First-principles data

- Rb2Au2Sn intermetallic [C2/c]: r²SCAN DOS at the Fermi level 0.22 per eV per atom
- CoFeTi4S8 [P-1]: r²SCAN DOS at the Fermi level 0.40 per eV per atom
- YPt7Bi2P2 [I4/mmm]: r²SCAN DOS at the Fermi level 0.30 per eV per atom
- Ba4Au intermetallic [Pm-3m]: r²SCAN DOS at the Fermi level 0.60 per eV per atom
- Cu6GaGe (copper gallium germanide) [P-6m2]: r²SCAN DOS at the Fermi level 0.30 per eV per atom
- PdTi3Se6 (palladium titanium selenide) [R-3]: r²SCAN DOS at the Fermi level 0.32 per eV per atom
- Zr6NiC4 [Cmcm]: r²SCAN DOS at the Fermi level 0.29 per eV per atom
- TaV2Mo intermetallic [P4/mmm]: r²SCAN DOS at the Fermi level 1.17 per eV per atom
- TiPdPtIn intermetallic [F-43m]: r²SCAN DOS at the Fermi level 0.78 per eV per atom
- NaAgF5 [C2/c]: r²SCAN DOS at the Fermi level 0.051 per eV per atom
- RhPdCu3 [Cm]: r²SCAN DOS at the Fermi level 0.64 per eV per atom
- F5O7V6 [Pm]: r2SCAN+U DOS at the Fermi level 0.27 per eV per atom
- GdAl3 [R-3m]: r²SCAN DOS at the Fermi level 0.33 per eV per atom
- Fe3Pd2 intermetallic [P4/mmm]: r²SCAN DOS at the Fermi level 0.63 per eV per atom
- Ca4MgZn intermetallic [P4/mmm]: r²SCAN DOS at the Fermi level 0.82 per eV per atom
- Tm2Co12P7 (thulium cobalt phosphide) [P-6]: r²SCAN DOS at the Fermi level 0.38 per eV per atom
- Ti4WPd3 [P4/mmm]: r²SCAN DOS at the Fermi level 0.83 per eV per atom
- WRu3 intermetallic [Imm2]: r²SCAN DOS at the Fermi level 0.78 per eV per atom
- TiZn5 intermetallic [Cmmm]: r²SCAN DOS at the Fermi level 0.38 per eV per atom
- BiCLa3 [Cmmm]: r2SCAN+rVV10 DOS at the Fermi level 0.68 per eV per atom
- ScMn6Ge6 (scandium manganese germanide) [Immm]: r²SCAN DOS at the Fermi level 0.40 per eV per atom
- Ir2CuSn intermetallic [Fm-3m]: r²SCAN DOS at the Fermi level 0.31 per eV per atom
- CaCd2 intermetallic [Imma]: r²SCAN DOS at the Fermi level 0.56 per eV per atom
- ScNi2B2 (scandium nickel boride) [I4/mmm]: r²SCAN DOS at the Fermi level 0.60 per eV per atom